{"formula": "Sr2SnO4", "sg": "P42/ncm", "case": "P substituting for O (site 2 of 3), 1 in 16", "xc": "r2SCAN+rVV10", "substitution energy [eV]": 7.6}